{"formula": "LaAu3In", "sg": "Cmcm", "xc": "DFT-r2SCAN", "calculated band gap [eV]": 0.00}
{"formula": "monoclinic CoInTiS3", "sg": "P21/m, monoclinic", "xc": "DFT-HSE06", "calculated band gap [eV]": 1.12}
{"formula": "rhombohedral Ag6ReCl12", "sg": "R-3, rhombohedral", "xc": "r2SCAN+rVV10", "calculated band gap [eV]": 0.00}
{"formula": "Fr2AgSbBr6", "sg": "Fm-3m", "xc": "DFT-HSE06", "calculated band gap [eV]": 1.51}
{"formula": "CuAuSn2Se4", "sg": "Fmm2", "xc": "DFT-HSE06", "calculated band gap [eV]": 0.00}
{"formula": "monoclinic RbSrCdBr5", "sg": "C2/c, monoclinic", "xc": "r2SCAN+rVV10", "calculated band gap [eV]": 3.90}
{"formula": "orthorhombic FeTiO3", "sg": "Cmcm, orthorhombic", "xc": "DFT-HSE06", "calculated band gap [eV]": 2.46}
{"formula": "tetragonal Mg7InSn2", "sg": "I4/mmm, tetragonal", "xc": "DFT-r2SCAN", "calculated band gap [eV]": 0.00}
{"formula": "hexagonal RaMn(CO3)F2", "sg": "P63/m, hexagonal", "xc": "DFT-HSE06", "calculated band gap [eV]": 5.49}
{"formula": "orthorhombic Ta2CoP", "sg": "Amm2, orthorhombic", "xc": "DFT-r2SCAN", "calculated band gap [eV]": 0.00}
{"formula": "triclinic C10H12N2O4S", "sg": "P-1, triclinic", "xc": "DFT-HSE06", "calculated band gap [eV]": 3.54}
{"formula": "orthorhombic CaO2", "sg": "Cmcm, orthorhombic", "xc": "DFT-r2SCAN", "calculated band gap [eV]": 2.91}